DFT results

gallium aluminum arsenide Ga2AlAs3 (Imm2), +2% uniaxial strain along [010] by PBEsol → frequency of the lowest Γ-point optical mode (negative values denote imaginary frequencies) 75.07 cm^-1
ordered InSe0.75S0.25 (P3m1) by PBE+D3(BJ) → frequency of the lowest Γ-point optical mode (negative values denote imaginary frequencies) 18.59 cm^-1
In1 O7 Sc1 Si2 (C2) by SevenNet-l3i5 (machine-learned potential) → frequency of the lowest Γ-point optical mode (negative values denote imaginary frequencies) 120.6 cm^-1
As2S3, sheet, -1% uniaxial strain in its plane, at right angles to a shortest lattice vector by PET-MAD-S 1.6 (machine-learned potential) (remark: doubtful: it relaxed to a cell whose proportions differ from the given one's by over 8%) → frequency of the lowest Γ-point optical mode (negative values denote imaginary frequencies) 31.00 cm^-1
F2 H1 Li1 (R-3m), -1% biaxial strain in the (0001) plane by PBE → frequency of the lowest Γ-point optical mode (negative values denote imaginary frequencies) 154.5 cm^-1, mean high-frequency relative permittivity 1.912, orientationally averaged refractive index in the long-wavelength limit 1.383, birefringence (ne − no) 0.103 [lab value: unstrained F2 H1 Li1 (R-3m): refractive index 1.408 (at 589 nm, greatest principal value)]
copper oxide Cu2O (Pn-3m), +3% uniaxial strain along [111] by PBE+U → frequency of the lowest Γ-point optical mode (negative values denote imaginary frequencies) 56.84 cm^-1
iridium gold zinc germanide IrAuZn2Ge2 (R3m) by PET-OMat-S (machine-learned potential) → frequency of the lowest Γ-point optical mode (negative values denote imaginary frequencies) 39.22 cm^-1
magnesium zinc oxide MgZn2O3 (P3m1), +0.75% biaxial strain in the (0001) plane by vdW-DF-cx → frequency of the lowest Γ-point optical mode (negative values denote imaginary frequencies) 87.74 cm^-1
Y3GaN4 (R-3m) by PBE → frequency of the lowest Γ-point optical mode (negative values denote imaginary frequencies) 45.20 cm^-1
Zr3SiO4 (Imm2) by PET-OMat-S (machine-learned potential) → frequency of the lowest Γ-point optical mode (negative values denote imaginary frequencies) -225.4 cm^-1
barium iridium oxide Ba2IrO4 (I4/mmm), +3% uniaxial strain along [100] by LDA → frequency of the lowest Γ-point optical mode (negative values denote imaginary frequencies) 97.29 cm^-1
lutetium indium nitride LuInN2 (P4/mmm) by PBE → frequency of the lowest Γ-point optical mode (negative values denote imaginary frequencies) 102.8 cm^-1
RuRhAg2 (P4/mmm) by PET-OMat-S (machine-learned potential) → frequency of the lowest Γ-point optical mode (negative values denote imaginary frequencies) -71.69 cm^-1
Ba2 O6 Sb1 Ta1 (P4/mmm) by SevenNet-0 (machine-learned potential) → frequency of the lowest Γ-point optical mode (negative values denote imaginary frequencies) -86.04 cm^-1
strontium cadmium fluoride Sr3CdF8 (Pm-3m), on the lattice of Ca3CdF8 by PBE → frequency of the lowest Γ-point optical mode (negative values denote imaginary frequencies) 124.2 cm^-1, mean high-frequency relative permittivity 2.427, orientationally averaged refractive index in the long-wavelength limit 1.558, birefringence (ne − no) 0.000
zirconium tungsten carbide ZrWC2 (P4/mmm) by PBEsol → frequency of the lowest Γ-point optical mode (negative values denote imaginary frequencies) 167.8 cm^-1
tin selenide SnSe, two-dimensional (2D) nanosheet, -2% biaxial strain in its plane by PBEsol → frequency of the lowest Γ-point optical mode (negative values denote imaginary frequencies) 45.67 cm^-1
hcp Sn by PBE → frequency of the lowest Γ-point optical mode (negative values denote imaginary frequencies) 20.29 cm^-1
platinum nickel telluride PtNiTe2 (P-3m1) by PET-OMat-S (machine-learned potential) → frequency of the lowest Γ-point optical mode (negative values denote imaginary frequencies) 52.12 cm^-1
LaScO3 (P63/mmc), +1% uniaxial strain along [0001] by PBEsol → frequency of the lowest Γ-point optical mode (negative values denote imaginary frequencies) 76.69 cm^-1, mean high-frequency relative permittivity 4.486
aluminum yttrium oxide AlYO3 (P3m1) by MACE-MPA-0 (machine-learned potential) (remark: doubtful: it relaxed to a cell whose proportions differ from the given one's by over 8%) → frequency of the lowest Γ-point optical mode (negative values denote imaginary frequencies) 125.9 cm^-1
silver lithium chloride AgLiCl2 (R-3m), -1% uniaxial strain along [0001] by MACE-MPA-0+D3(BJ) (machine-learned potential) → frequency of the lowest Γ-point optical mode (negative values denote imaginary frequencies) 75.96 cm^-1
Cd1 N2 Si1 (R3m), on the lattice of ZnSiN2 by PET-OMat-S (machine-learned potential) → frequency of the lowest Γ-point optical mode (negative values denote imaginary frequencies) 44.93 cm^-1
tetradymite-type Sb2SeTe2, +3% biaxial strain in the (0001) plane by MACE-MPA-0+D3(BJ) (machine-learned potential) → frequency of the lowest Γ-point optical mode (negative values denote imaginary frequencies) 54.24 cm^-1